Calculated properties

aluminium niobate (AlNbO4) (space group C2/c, no. 15), neutral Nb on the Al site (Nb_{Al}), 24-atom supercell / r2SCAN+D3(BJ) (remark: doubtful: the result may have an error that comes from the set-up or the analysis) / maximum local spin moment 0.368 μ_B